Q: What does r2SCAN with semicore states give for a Zn atom (bonded to 5 O at 1.91 to 2.39 Å) in amorphous oxide with a metal composition of In:Ga:Zn = 2:1:3 (defect-free quenched configuration #7) (remark: such values missed their lab check; a learned potential made the glass)?
A: The quadrupole coupling C_Q of ⁶⁷Zn is -20.0 MHz.

Q: What does ωB97M-V/SMD//B3LYP-D4 with 12 explicit outer waters and a learned potential's vibrations give for the aqueous conversion of [Ce(C2H4NO2)2(OH)(H2O)3] (dodecahedral, doublet, ligand bound by 2 amine N and 2 carboxyl O) to [Ce(C2H4NO2)2(OH)(H2O)3] (pentagonal bipyramidal, doublet, ligand bound by 1 amine N and 2 carboxyl O) (ligand, in any protonation state: glycinate) (remark: not checked against measurements; unsure by about 10 kJ/mol)?
A: The standard Gibbs energy change at 25 °C is 13.0 kJ/mol.

Q: What does PBEsol give for Ru diffusing along the Σ7 (321) grain boundary with symmetric tilt about [-111] in face-centred cubic Rh (remark: the same calculation in r2SCAN missed its lab check; may depend on the cell's width; not relaxed in its magnetic state)?
A: The activation energy in the easiest direction minus the bulk's is -2.25 eV and the activation energy in the easiest direction minus the bulk's, plus the segregation energy is -2.28 eV.

Task: estimate the HSE06 result for a La–Cu defect pair (La_Al–Cu_i) in α-aluminum(III) oxide (charge 0, spin 1/2, about C1 symmetry, nucleus: O with 4 Al at 1.87 to 2.09 Å, 3.32 Å from the atom with the most spin) (remark: this charge is never the stable one).
Answer: principal ¹⁷O hyperfine value (smallest in size) -31.5 MHz, principal ¹⁷O hyperfine value (middle in size) -31.5 MHz, principal ¹⁷O hyperfine value (largest in size) -40.5 MHz and core-polarization part of the isotropic ¹⁷O hyperfine coupling 1.63 MHz

Task: estimate the B2GP-PLYP-D3(BJ)//ωB97X-D3(BJ) result for gaseous Mo(vtms)(CO)4 (name: tetracarbonyl(vinyltrimethylsilane)molybdenum) (remark: not checked against measurements; a structure keeps a stray imaginary mode).
Answer: vertical ionization energy 7.80 eV, adiabatic ionization energy 7.56 eV, vertical electron affinity 0.58 eV and adiabatic electron affinity 1.54 eV

Q: What does harmonic transition-state theory on optB88-vdW//rev-vdW-DF2 give for the reaction iPr-dad* → 2 CH3CH(CH3)NCH* on Al-terminated NiAl(100) (iPr-dad: 1,4-diisopropyl-1,4-diazabutadiene) (remark: the same calculation in rev-vdW-DF2 missed its lab check on barriers)?
A: The log10 of the forward rate constant in s⁻¹ (200 °C) is 5.2, the log10 of the forward rate constant in s⁻¹ (300 °C) is 6.6, the log10 of the forward rate constant in s⁻¹ (400 °C) is 7.6, the log10 of the backward rate constant in s⁻¹ (300 °C, per site at unit coverages) is -2.7 and the log10 of the reaction probability per collision from the gas (300 °C) is 0.0.

Q: What does HISS give for Ga_Si near the SiO2/Al0.25Ga0.75N heterointerface on the polar faces (2.3 Å into the amorphous SiO2 from interface 1, the metal face, (0001), of Al0.25Ga0.75N against SiO2, at a site bonded to 4 O, Fermi level at the VBM of Al0.25Ga0.75N, against α-Ga and Si) (remark: one site in one model; includes a wider rearrangement of the stack; a hybrid's energy for a metal is a doubtful reference; not checked against measurements)?
A: The formation energy (charge 0) is 5.69 eV.

Q: What does r2SCAN ΔSCF on r2SCAN+rVV10 geometries give for a Hf atom (bonded to 4 Cl, and to N and O of the surface) of intact adsorbed HfCl4 on α-cristobalite SiO2(101) with a surface NH2 density of 4.9 nm⁻² (adsorption density 0.61 nm⁻²) (remark: not checked against measurements; one of several forms of this termination; the surface is metastable, as it has a lower form; less sure for a transition metal in a compound)?
A: The core-level Hf 4f7/2 binding-energy shift (relative to Hf bonded to 4 Cl in gaseous HfCl4) is -2.41 eV, the initial-state part of the Hf 4f7/2 shift (relative to Hf bonded to 4 Cl in gaseous HfCl4) is -1.57 eV and the final-state (screening) part of the Hf 4f7/2 shift (relative to Hf bonded to 4 Cl in gaseous HfCl4) is -0.84 eV.

Q: What does r2SCAN on HSE06 geometries give for Ni incorporated on the Ge sublattice in argutite (germanium(IV) oxide) (charge -2, spin 1, about D2h symmetry, nucleus: O with 3 Ge at 1.86 to 1.90 Å, 4.38 Å from the atom with the most spin, mean of 2 alike) (remark: in a test radical the isotropic part was over 25% off the all-electron value)?
A: The isotropic ¹⁷O hyperfine coupling a is -6.15 MHz and the axial ¹⁷O hyperfine coupling b (A∥ = a + 2b) is -0.40 MHz.

Task: estimate the r2SCAN+rVV10 result for an I atom (in H2ISi; bonded to Si) of reacted SiH2I2 (split into H2ISi (on O) and I (on La)) on hydroxylated h-La2O3(0001) with 10.0 OH nm⁻² (adsorption density 0.83 nm⁻²) (remark: one of several forms of this termination; the surface is metastable, as it has a lower form; other products may be lower).
Answer: bond length I-Si 2.51 Å and height above the adsorbate-free surface's top heavy atom 2.6 Å

Task: estimate the TASK on r2SCAN geometries result for α-Ga2O3 (R-3c) doped with Ti on 3.12% of the Ga sites (1.3×10²¹ cm⁻³) (dopants neutral and periodically arranged, cell fixed at undoped r2SCAN, Wyckoff site symmetry 1, no SOC) (remark: not checked against measurements; another form is close in energy, and other methods may prefer it).
Answer: magnetic moment per dopant 1 μB, magnetic moment on Ti 0.94 μB and magnetic moment on Ti's neighbors -0.08 μB

Q: What does PBEsol on HSE06 geometries give for a Nb–Zn defect pair (Nb_Sn–Zn_Sn) in cassiterite (tin(IV) oxide) (charge +1, spin 1, about C1 symmetry, nucleus: Sn with 6 O at 2.01 to 2.17 Å, 2.17 Å from the atom with the most spin, mean of 2 alike) (remark: not a gapped ground state in this method; the isotropic part lacks core polarization)?
A: The isotropic ¹¹⁹Sn hyperfine coupling a is 94.8 MHz and the axial ¹¹⁹Sn hyperfine coupling b (A∥ = a + 2b) is 2.17 MHz.